First-principles data

LAK with a full core hole on r2SCAN geometries predicts that an O atom (neighbours Zn at 1.99 Å (which has 4 O), In at 2.15 Å (4 O), In at 2.18 Å (5 O), In at 2.34 Å (6 O); 1.94 Å from the defect) at an O vacancy (charge +2; the missing O was bonded to 2 In and 2 Zn; nearest metals Zn at 2.0 Å, In at 2.2 Å, In at 2.5 Å, Zn at 2.6 Å and Ga at 3.1 Å) in non-crystalline InGaZnO4 (remark: such values missed their lab check; a learned potential made the glass; includes a lasting rearrangement of the glass) has a defect-induced shift of the same atom's O K-edge onset of -0.13 eV and a shift in the center of gravity of the O K-edge absorption relative to the same atom without the defect of -0.17 eV.